Q: What does HSE06 hybrid DFT give for FePtO3 [Cmmm]?
A: The magnetic moment is 0.60 μB/atom.

Q: What does HISS give for a Li2GeF6(100) slab [P4_2/mnm, No. 136] (slab thickness = 9.2 Å)?
A: The calculated band gap is 6.85 eV.